DFT results

When a 2D sheet of monoclinic ordered Hf₀.₅Ti₀.₅SSe (Pm, no. 6) (1 layer) is calculated with GGA-PBEsol (remark: doubtful: it includes the strain energy of another functional's geometry), the formation energy per atom is -1.37 eV/atom. When tetragonal Sr₂ZrRuO₆ (I4/m, no. 87) is calculated with GGA-PBEsol, the mean atomic volume is 12.8 Å³ per atom. We ran DFT-LDA on the (1 0 0) surface plane of pyrite PdSe₂ (6.2 Å film) and found that its average DOS within approximately ±0.2 eV of the Fermi level is 0.271 states/eV per atom. We ran PET-OMAD-S+D3(BJ) (machine-learned potential) on rhombohedral InSbSeTe₂ (R3m, no. 160) and found that its G_H is 18.82 GPa, its E_VRH is 49.81 GPa, its elastic constant C11 is 77.32 GPa, its elastic constant C12 is 33.49 GPa, its elastic constant C13 is 37.33 GPa and its elastic constant C33 is 55.98 GPa. When Ti4AlSi3 (I4/mmm) is calculated with GGA-PBEsol, the average DOS within approximately ±0.4 eV of the Fermi level is 0.625 states/eV per atom. We ran rSCAN on the (1 1 0) surface plane of tetragonal ordered Sc₀.₅In₀.₅N (P4/mmm, no. 123) (6.8 Å film) (remark: doubtful: it includes the strain energy of another functional's geometry) and found that its specific surface energy is 1.08 J/m^2. When orthorhombic ordered In₀.₇₅Al₀.₂₅Sb₀.₂₅P₀.₇₅ (Pmm2, no. 25) is calculated with MACE-MPA-0 (machine-learned potential), the ΔH_mix relative to In₃AlP₄ (Pmm2) and In₃AlSb₄ (Pmm2) is 27.38 meV per atom. We ran PBE0 on a neutral In vacancy (site 1 of 3) in In3GaAl2P6 (P3m1) (36-atom cell) and found that its computed occupied-unoccupied gap is 0.000 eV and its largest atomic spin magnetic moment is 0.101 μ_B. When a sheet of ZrTiSn2S8 (P2) (1 layer) is calculated with PBE+D3(BJ), the energy of cleavage is 0.36 J/m^2. Experiment gives TiO2 (rutile, P42/mnm) a mean surface energy of 2.2 J/m² (anhydrous surface). We ran GGA-PBEsol on the (010) surface of TiO2-II (Pbcn) (11.2 Å film) (remark: doubtful: it includes the strain energy of another functional's geometry) and found that its specific surface energy is 1.03 J/m^2. We ran SevenNet-l3i5 (machine-learned potential) on the (0 1 0) surface plane of monoclinic PtPdSi₂ (P2₁/m, no. 11) (3.6 Å film) and found that its specific surface energy is 1.08 J/m^2. We ran GGA-PBEsol on the (110) surface of TaTiC2 (P4/mmm) (11.0 Å film) (remark: doubtful: it includes the strain energy of another functional's geometry) and found that its specific surface energy is 1.86 J/m^2.